* ordered PbTe0.5Se0.5 (space group P4/mmm): GFN1-xTB (tight binding) energy of mixing from PbSe and PbTe in the Fm-3m structure 54.50 meV/atom